Calculated properties

Task: estimate the r2SCAN+rVV10 result for YTe₂S (Cmcm, no. 63).
Answer: N(EF) 0.151 per eV per atom